Calculated properties

cadmium metagermanate (#15), (001) face, 5.3 Å thick layer / HSE06 / electron affinity χ: 4.07 eV